Computed values

| Formula | System | Functional | Remark | Mean bond length from Co to the ligand's carboxyl O [Å] | Mean bond length from Co to water [Å] | Number of hydrogen bonds donated to the outer waters | Number of hydrogen bonds accepted from the outer waters |
|---|---|---|---|---|---|---|---|
| aqueous-phase [Co(C$_{3}$H$_{3}$O$_{4}$)(H$_{2}$O)$_{5}$]2+ | octahedral, singlet, ligand bound by 1 carboxyl O, protonated at carboxyl O; ligand, in any protonation state: malonate | B3LYP-D4/C-PCM with 12 explicit outer waters | a structure keeps a stray imaginary mode | 1.906 | 1.920 | 9 | 2 |